Computed values

We ran PET-OMat-S (machine-learned potential) on WMo6 (space group Fmmm) (biaxially strained by +2.25% in the (001) plane) and found that its volume is 16.2 Å³/atom. When Mo6Mn6C (space group Fd-3m) is calculated with PBE, the volume is 12.7 Å³/atom. We ran bond-order (force field) on hexagonal zinc telluride (space group P6_3mc) (biaxially strained by +0.8% in the (0001) plane) and found that its E(ε) − E(0) is 1.051 meV atom⁻¹ and its mean biaxial stress (tension positive) is 0.760 GPa. We ran SCAN on Au9In2Sn (space group P-3m1) (remark: doubtful: it includes the strain energy of another functional's geometry) and found that its ΔEf is -0.07 eV/atom. We ran r2SCAN+D3(BJ) on Ga3AlB2N6 (space group Cm) (2.5 GPa) and found that its cell length a is 14.33 angstrom, its lattice parameter b is 2.863 angstrom, its c lattice constant is 9.509 angstrom, its density is 4.188 g/cc, its mean NN distance is 1.652 angstrom and its shortest N–X distance (X in the first shell) is 1.386 angstrom. When strontium titanate (space group Pm-3m) (20 GPa) is calculated with PBEsol (remark: doubtful), the εs is 102.1. When SrTiO3 (Pm-3m) at ambient pressure is measured, the static permittivity is 310 (293 K). We ran PBE on CaSi (space group Cmcm) (on the lattice of SrSi) and found that its electronic density of states near the Fermi level (within about 0.2 eV) is 0.453 states/eV per atom and its ⟨vF⟩ is 3.755 10⁵ m/s. We ran PET-OMAD-S (machine-learned potential) on Ba2TiZrO6 (space group P4/mmm) (6 GPa) and found that its volume is 13.2 Å³/atom. When rock-salt LiCl (space group Fm-3m) (+2% uniaxial strain along [111]) is calculated with BLYP, the E(ε) − E(0) is 1.085 meV atom⁻¹ and the longitudinal stress in uniaxial tension (+) or compression (−) is 1.127 GPa. We ran MACE-MPA-0 (machine-learned potential) on SrAl2SnO6 (space group Imm2) (remark: without LO-TO splitting) and found that its highest-frequency Γ mode without LO–TO splitting is 751 1/cm. We ran r2SCAN+rVV10 on cubic perovskite lead titanate and found that its calculated min. direct gap is 1.905 eV. When orthorhombic lanthanum dititanate (space group Cmc2_1) (+3.6% [010]/[100] shear strain) is calculated with r2SCAN, the electron effective mass is 1.60 m_e.